Within r²SCAN+D4, ZnCdO2 (P4/mmm) (remark: doubtful: the gap is so narrow that the bands may be crossed or inverted) is found to have a computed band gap of 0.03 eV.

Within WC, BaNi2P2 (I4/mmm) (remark: doubtful: it includes the strain energy of another functional's geometry) is found to have a formation energy of -0.86 eV/atom.

Within PBE0@PBE, an isolated sheet of Ga<sub>4</sub>In<sub>2</sub>SeS<sub>5</sub> (Cm, #8) (1 layer thick) (remark: doubtful) is found to have an electron affinity of 3.45 eV.

Within PET-MAD-S 1.6 (machine-learned potential), the (11-20) surface of hcp Hf (4.8 Å thick film) is found to have a surface energy of 2.00 J/m2.

An As<sub>Se</sub> center in FeSe (P6<sub>3</sub>/mmc, #194) (25% As doping) was studied in DFT-PBEsol, where its lattice constant c equals 4.867 Å.

Within DFT-PBE, the (100) surface of Ni<sub>3</sub>Ru (Pmmn, #59) (8.2 Å thick film) (remark: doubtful: it includes the strain energy of another functional's geometry) is found to have a surface energy of 1.95 J/m2.

An isolated sheet of GeBi<sub>2</sub>Te<sub>4</sub> (R-3m, #166) (1 layer thick) was studied in rev-vdW-DF2, where its cleavage energy equals 0.33 J/m2.

Within DFT-PBEsol, P substituting for S in CuS2 (Pa-3) (1 in 16) is found to have a density of states within about 0.4 eV of the Fermi level of 0.480 states/eV per atom.